DFT results

| formula | system | functional | remark | result |
|---|---|---|---|---|
| the reaction NH2N* → NH2* + N* on Mo(321) | - | harmonic transition-state theory on optB88-vdW//rev-vdW-DF2 | the same calculation in rev-vdW-DF2 missed its lab check on barriers | log10 of the forward rate constant in s⁻¹ at 200 °C 9.1; log10 of the forward rate constant in s⁻¹ at 300 °C 9.9; log10 of the forward rate constant in s⁻¹ at 400 °C 10.4; common logarithm of the rate constant of the back reaction in s⁻¹ per site, at 300 °C and unit coverages -12.0 |
| dissociation of adsorbed PO into adsorbed O and P on Ru(0001) | - | harmonic transition-state theory on RPBE//rev-vdW-DF2 | - | log10 of the forward rate constant in s⁻¹ at 200 °C 1.7; log10 of the forward rate constant in s⁻¹ at 300 °C 3.6; log10 of the forward rate constant in s⁻¹ at 400 °C 4.9; common logarithm of the rate constant of the back reaction in s⁻¹ per site, at 300 °C and unit coverages 0.3 |
| surface reaction CCHCHC(ads) → CHCHC(ads) + C(ads) on oxygen-covered Ir(111) (3.9 O atoms/nm²) | 1.03 nm² cell | harmonic transition-state theory on optB88-vdW//rev-vdW-DF2 | the same calculation in rev-vdW-DF2 missed its lab check on clean surfaces' barriers | log10 of the forward rate constant in s⁻¹ at 200 °C -4.7; log10 of the forward rate constant in s⁻¹ at 300 °C -1.5; log10 of the forward rate constant in s⁻¹ at 400 °C 0.7; common logarithm of the rate constant of the back reaction in s⁻¹ per site, at 300 °C and unit coverages 5.6 |
| bond scission in adsorbed C2H2 to give 2 CH* on Rh(111) | - | harmonic transition-state theory on rev-vdW-DF2 | this method missed its lab check on barriers | log10 of the forward rate constant in s⁻¹ at 200 °C 6.0; log10 of the forward rate constant in s⁻¹ at 300 °C 7.1; log10 of the forward rate constant in s⁻¹ at 400 °C 8.0; common logarithm of the rate constant of the back reaction in s⁻¹ per site, at 300 °C and unit coverages 2.8; base-10 logarithm of the reactive sticking coefficient at 300 °C 0.0 |